Computed values

| formula | symmetry | theory | formation energy [eV per atom] | experiment |
|---|---|---|---|---|
| alpha-Cd3P2 | P42/nmc, #137 | PBE | -0.08 | formation enthalpy = -100.9 kJ/mol (298 K) |
| CoP2 | P21/c | PBE0 | -0.45 | - |